the gas-phase dissociation VCl3(NCO)⁺ → VCl3 + NCO⁺
functional: ωB97M-V//ωB97X-D3(BJ)
remark: not checked against measurements
energy change on dissociation at 0 K: 5.39 eV